formula & method & result \\
\hline
Σ13(510) Mo grain boundary with C at interstitial site 1 and C substituted at the tight site & r2SCAN meta-GGA & grain boundary segregation energy per defect -1.53 eV; GB energy 0.0146 J/m²; excess volume 0.771 Å; RA product 0.9773 fΩ m² \\
Mo Σ7(123) GB (2× cell) + C_i (site 1) + O_i (site 3) & PET-MAD (a learned potential) & grain boundary segregation energy per defect -1.69 eV; GB energy 0.286 J/m²; excess volume 0.389 Å \\
2-fold supercell of the Σ11(113) grain boundary in copper with sulfur replacing the host atom at the most spacious site & r2SCAN meta-GGA & grain boundary segregation energy per defect -0.262 eV; GB energy 0.158 J/m²; excess volume 0.894 Å; RA product 0.6877 fΩ m² \\
a Σ3(111) grain boundary in Cu with O in hole 2 & LDA (VASP, on a learned potential's structure, grain ang: 16, mesh ang: 48, relaxed ang: 10) & grain boundary segregation energy per defect -0.241 eV; GB energy -0.696 J/m² \\
a Σ7(123) grain boundary in Cu with C in hole 2 & r2SCAN meta-GGA & grain boundary segregation energy per defect -0.812 eV; GB energy 0.418 J/m²; excess volume 0.395 Å; RA product 0.5413 fΩ m² \\
Σ13(510) CSL boundary in Mo whose atomic site of small local volume is vacant & PET-MAD (a learned potential) & grain boundary segregation energy per defect -2.64 eV; GB energy 1.68 J/m²; excess volume 0.153 Å \\
(10-11) grain boundary in Ru with O substituted at the large-volume site (2× supercell) & PET-MAD (a learned potential) & grain boundary segregation energy per defect 0.845 eV; excess volume 0.608 Å \\
Σ9(114) grain boundary in Mo with substitutional S at the tight site & PET-MAD (a learned potential) & grain boundary segregation energy per defect -2.24 eV; excess volume 0.596 Å \\